Computed values

MnFe₃Ni₂ (No. 99), (110) facet, t_film = 6.0 Å by HSE → calculated VBM–CBM gap 0.00 eV
HfTiS₂ (No. 44) by GGA-PBEsol → average DOS within approximately ±0.4 eV of the Fermi level 0.221 states/eV per atom, mixing energy relative to TiS and HfS in the P6̄m2 structure 18.91 meV/atom
rhombohedral Ba₂BiTaO₆, substitutional nickel on the bismuth site, sublattice concentration 1/4 by r²SCAN (remark: doubtful) → substitutional energy 0.70 eV
TiAl3-type Pd3In (I4/mmm), Pt substituting for Pd (site 1 of 2), 1 in 24 by GGA-PBEsol → substitutional energy 0.18 eV
MnFe₃N₄ (No. 121), neutral manganese on the iron site (site 2 of 2), calculated in a cell of 32 atoms by GGA-PBEsol → average DOS within approximately ±0.4 eV of the Fermi level 0.801 states/eV per atom, spin polarization near EF -3.16 %, total magnetization of the cell 1.753 μB, maximum atom-resolved spin moment 0.705 μB
In₄Ga₃Sb₇ (No. 146), substitutional tellurium on the antimony site (site 2 of 3), sublattice concentration 1/14 by r²SCAN → lattice parameter a 11.94 Å, c-axis lattice parameter 11.16 Å, average distance from the dopant site to its 4 nearest neighbors 2.873 Å, relative change in volume per atom 1.793 %
Ag₅Cu₃ (No. 12), (100) facet, t_film = 4.5 Å by HSE → calculated VBM–CBM gap 0.00 eV
V₉Zn₂Si₁₆ (No. 1), dopants on nearby sites by r²SCAN → minimum Zn–Zn separation 2.496 Å
W₂MoCo₃ (No. 25), (110) facet, t_film = 8.5 Å by PET-OMat-S (machine-learned potential) → surface energy σ 2.49 J/m2
Sr₄MoAlO₈ (No. 65), neutral oxygen vacancy (next to 1 Al), calculated in a cell of 28 atoms by HSE (remark: doubtful: differences from other cells or methods may come from unequal k-meshes, smearings or other settings) → maximum atom-resolved spin moment 1.177 μB
TiMnIrZn (F-43m), (110) surface, 6.3 Å film by DFT-LDA (remark: doubtful) → electron work function 4.75 eV
Sc2Ga3AlN6 (Cmmm), (010) surface, 12.8 Å film by r²SCAN → ionization energy 3.83 eV